Q: What does r2SCAN+rVV10 give for perovskite-type SrHfO3 (Pnma phase, (111) film biaxially strained by 0%) (remark: not checked against measurements)?
A: The average distance from Sr to its bonded neighbors is 2.690 angstrom, the shortest bond distance involving strontium is 2.520 angstrom, the effective number of nearest neighbors around Sr is 8.2, the largest Sr displacement magnitude u_max from ideal positions is 0.15 angstrom, the average distance from Hf to its bonded neighbors is 2.078 angstrom and the shortest bond distance involving hafnium is 2.076 angstrom.